1. CuGa<sub>2</sub>AsSe<sub>2</sub> in I-4m2: PET-MAD-S 1.6 (machine-learned potential) cell volume per atom 22.3 Å3/atom
2. RbAuF6 in R-3m: HSE06 ρ 4.725 g cm⁻³, c 7.740 Å
3. anti-K2NiF4-type Ca<sub>4</sub>As<sub>2</sub>O, (100) plane strained biaxially by +1.5%: GLLB-SC calculated band-gap energy 2.78 eV
4. CoIr<sub>3</sub> in Pm-3m, (001) plane strained biaxially by +1.2%: vdW-DF-C09 density of electronic states g(E) within roughly 0.2 eV on either side of the Fermi level 1.429 states/eV per atom, mean Fermi velocity ⟨v<sub>F</sub>⟩ 4.020 10⁵ m/s, total energy per atom referenced to zero strain 6.754 meV per atom, average in-plane stress (tensile positive) 6.435 GPa